Calculated properties

We ran PBE+U on europium palladium antimonide (EuPdSb) (Pnma) and found that its net magnetization is 0.00 μB/atom.

We ran PBE+D2 on 2H-Si0.5Ge0.5 (remark: doubtful: it includes the strain energy of another functional's geometry) and found that its energy difference ΔE with respect to the Cm phase is 16.32 meV per atom.

When rubidium manganese telluride (Rb2MnTe2) (Ibam) is calculated with rVV10, the net magnetization is 1.00 μB/atom.

We ran optB88-vdW on GeO (P4/nmm) (remark: doubtful: the cell is unstable against strain in DFT) and found that its C11 is 97.52 GPa, its C12 is 116.9 GPa, its C13 is 19.27 GPa, its C33 is 49.33 GPa and its C44 is 28.86 GPa.

We ran r²SCAN+rVV10 on Au2BrI (R3m) (remark: doubtful: it includes the strain energy of another functional's geometry) and found that its ΔH_f is 0.00 eV/atom.

When ordered WS1.25Se0.75 (Pm) (Pm configuration, 46% heteroatomic pairs) is calculated with r²SCAN0, the calculated lowest direct bandgap is 2.629 eV.

We ran DFT-PBE on intermetallic TiW (Cmmm) (+2% (001) biaxial strain) and found that its average DOS within approximately ±0.2 eV of the Fermi level is 1.344 states/eV per atom, its average Fermi velocity is 4.052 10⁵ m/s, its E(ε) − E(0) is 10.26 meV per atom and its mean in-plane stress σ_∥ (positive = tensile) is 5.070 GPa.

We ran DFT-PBEsol on hafnium titanium niobium nitride (HfTiNbN3) (I4mm) (+3% (110) biaxial strain) and found that its average DOS within approximately ±0.2 eV of the Fermi level is 0.356 states/eV per atom and its mean in-plane stress σ_∥ (positive = tensile) is 16.77 GPa.